Calculated properties

GaSnO(BO₃) in Pnma was studied in r2SCAN with spin–orbit coupling, where its hole-band spin splitting equals 0.00 meV, its k-linear spin-splitting coefficient of the valence band equals 0.00 eV Å, its conduction-band spin splitting Δ_c equals 0.00 meV and its k-linear conduction-band spin-splitting coefficient equals 0.00 eV Å.
Within r2SCAN+rVV10, AlGeTe₃ in Cmc2₁ is found to have a 450 nm reflectance of 41 %, a 550 nm reflectance of 36 %, a 633 nm reflectance of 30 % and a 650 nm reflectance of 31 %.
Within r2SCAN+U, SrAg₃Ni₄O₁₂ (strontium silver nickel oxide) in Im-3 is found to have an average volume per atom of 10.2 Å3/atom.
Na₄PaNp₃Se₈ (sodium protactinium neptunium selenide) in R-3m was studied in r2SCAN+rVV10, where its Se 4p electron count per atom (filled states) equals 4.7 and its selenium 4p band centre (filled states only, Fermi level at zero) equals -3.73 eV.